DFT results

Calculations on hexagonal Sn2FeNb6 in P-62m, hexagonal with HSE06 hybrid DFT yield a formation energy of 0.0 eV atom⁻¹.
With HSE06 hybrid DFT, we obtain for tetragonal GaLiS2 in I-42d, tetragonal a formation energy of -1.1 eV atom⁻¹.